According to r²SCAN+rVV10, a-In–Ge–Sn–Si–O (15.4 at.% In, 7.9 at.% Ge, 6.8 at.% Sn, 5.7 at.% Si and 64.1 at.% O) (remark: a learned potential made the glass; this method failed its lab check; its conductivities tend to be low) has a 600 K thermal conductivity by the Allen-Feldman (AF) method of 0.739 W m-1 K-1.